First-principles data

DFT-PBEsol predicts that Cu₃P₂O₈ [P1̄, no. 2] (remark: not the ground state; doubtful: two programs disagree under PBEsol) has a mean density of states in a window of roughly ±0.4 eV centred on E_F of 0.233 states/eV per atom.
DFT-PBEsol predicts that PuIn₃ [P4/mmm, no. 123] (+1.6% biaxial strain parallel to (001)) (remark: not the ground state) has a mean density of states in a window of roughly ±0.4 eV centred on E_F of 2.041 states/eV per atom, a largest local magnetic moment (spin contribution) of 5.146 Bohr magnetons, a strain energy E_s of 3.618 meV atom⁻¹ and an average in-plane stress (tensile positive) of 1.536 GPa.